DFT results

Formula	Space group	System	Method	Distance from Rh to its nearest atom (in the bulk) [Å]	Löwdin charge of Rh (in the bulk) [e]
Pt	Fm-3m	substitutional Rh on the Pt site at the 1/2⟨110⟩ 60° dislocation, b = 1/2⟨110⟩, ξ ∥ ⟨110⟩, (111) glide plane, defect repeated periodically every 8.3 Å along the line	DFT (PBEsol)	2.75	0.11